Calculated properties

When bulk crystalline Ga0.67Sc0.33N with a wurtzite lattice (ordered alloy with zigzag chains of the rarer cation, stress-free) is calculated with PBEsol on r²SCAN+rVV10 geometries (remark: not checked against measurements), the optical permittivity normal to (0001) is 6.32.

We ran B3LYP-D4/C-PCM with no outer waters on [Fe(C2H4NO2)2(H2O)2]⁺ dissolved in water (octahedral, sextet, ligand bound by 2 amine N and 2 carboxyl O; ligand, in any protonation state: glycinate) and found that its maximum harmonic frequency ω_max is 3808 cm^-1.

We ran RPBE//rev-vdW-DF2 on MoBr2 adsorbed on Si-terminated tetragonal MoSi2(112) (remark: the same calculation in rev-vdW-DF2 missed its lab check) and found that its energy of formation from Mo(s), HBr(g) and H2(g) is -2.59 eV.

When the elementary step AlHCl2* + * → AlHCl* + Cl* on W(110) is calculated with rev-vdW-DF2 (remark: this method missed its lab check), the intrinsic activation energy of the surface step, from the adsorbed reactant is 0.01 eV and the transition-state energy relative to the gas-phase reactant is -2.96 eV.

When the fragmentation of YF into yttrium and fluorine atoms in the vapor phase is calculated with PBE0-D3(BJ)//ωB97X-D3(BJ) (remark: not checked against measurements; an atom's spin-orbit lowering may be too small), the ΔE_diss(0 K) is 6.69 eV.

When antisite Al on the N sublattice in wurtzite AlN (charge +1, spin 3/2, about C3v symmetry, nucleus: Al with 4 N at 1.88 to 2.12 Å and 4 Al at 2.39 to 2.61 Å, 2.39 Å from the atom with the most spin) is calculated with HSE06 hybrid DFT (remark: the isotropic part lacks core polarization), the ²⁷Al isotropic hyperfine coupling constant is 6.72 MHz and the ²⁷Al dipolar hyperfine coupling b (A_∥ = a_iso + 2b) is 5.97 MHz.

When a surface Ru atom (bonded to 9 Ru, and to Br of the adsorbate; 1.2 Å below the adsorbate-free surface's top heavy atom) beside reacted Br2 (split into 2 × Br (on Ru)) on Ru(0001)-(2×2) with 0.25 ML of O in hcp sites (at a coverage of 0.99/nm²) is calculated with r²SCAN ΔSCF on r²SCAN+rVV10 geometries (remark: other products may be lower), the binding energy E_b of the ruthenium 3d5/2 level with respect to the Fermi energy after calibration to one experimental line is 279.53 eV, the Ru 3d5/2 BE shift from the substrate signal is -0.46 eV, the Ru 3d5/2 XPS shift due to initial-state effects, measured from the substrate's own peak is -0.39 eV and the screening component of the substrate-referenced ruthenium 3d5/2 binding-energy shift is -0.07 eV.

When the reaction Si3H8* + F* → SiH3SiH2SiH2* + HF* on Si-terminated IrSi(011) (axes b < a < c) is calculated with harmonic transition-state theory on RPBE//rev-vdW-DF2, the log10(k_f/s⁻¹) at 200 °C, per site at unit coverages is -4.1, the log10(k_f/s⁻¹) at 300 °C, per site at unit coverages is -1.2 and the log10(k_f/s⁻¹) at 400 °C, per site at unit coverages is 0.8.

We ran HSE06-D3(BJ)//r²SCAN+rVV10 on the etch step (*O)2SiF2 + H2S(g) → (*O)SiF2(SH) + *OH (H2S breaking the Si-O back bond; once the site has reacted with 1 HF) on hydroxylated (101) face of α-cristobalite (SiO2) bearing 4.9 Q³ silanols per nm² (1.63 nm² surface cell) and found that its calculated energy gap E_g of the thin slab with its surface states prior to the reaction is 7.72 eV, its slab HOMO energy vs. vacuum before the reaction step is -9.14 eV, its slab LUMO energy vs. vacuum before the reaction step is -1.41 eV, its calculated transition-state bandgap of the thin slab with surface states is 7.44 eV and its calculated band gap of the thin slab with adsorbed products, including surface states is 6.70 eV.

When an O atom (bonded to 3 In and 1 Ga; 2.87 Å from the defect) at interstitial H (charge +1; as a hydroxyl; nearest metals In at 2.6 Å, In at 2.6 Å, In at 2.9 Å, Ga at 3.1 Å and In at 3.1 Å) in underdense amorphous InGaZnO4 of density 5.24 g/cm³ is calculated with r2SCAN meta-GGA (remark: such values missed their lab check; a learned potential made the glass), the ¹⁷O quadrupolar coupling constant C_Q is 2.21 MHz and the η (EFG) is 0.38.

We ran HSE06 (partly with r²SCAN force constants) + T-matrix and Boltzmann transport on an In substitutional on Ga in wurtzite GaN in P6_3mc (direction-averaged, at a neutral defect density of 1e20 cm^-3) (remark: the same calculation in r2SCAN missed its lab check) and found that its 200 K lattice thermal conductivity is 227 W/mK, its 400 K lattice thermal conductivity is 115 W/mK and its 600 K lattice thermal conductivity is 79.2 W/mK.

When the gas-phase ion-pair process e⁻ + ScCl2(NCO) → ScCl2⁺ + NCO⁻ + e⁻ is calculated with B2GP-PLYP-D3(BJ)//ωB97X-D3(BJ) (remark: not checked against measurements), the 0 K thermochemical limit for the reaction is 8.93 eV.